DFT results

formula  symmetry  functional  result
rhombohedral Cu4EuAs2  R-3m  r²SCAN+rVV10  mass density 8.28 g/cm3; energy above the lowest-energy combination of other phases 25 meV per atom; cohesive energy 4.03 eV/atom; electronic density of states at the Fermi level N(E_F) 0.34 per eV per atom
trigonal Ta2NiEuBa2O9  P-3m1  r²SCANh  average volume per atom 13 Å³/atom
Li2MnF4  Cmmm  r²SCAN  heat of formation -2.9 eV/atom
trigonal MoBS3  P-3m1  r²SCAN+rVV10  heat of formation -0.8 eV/atom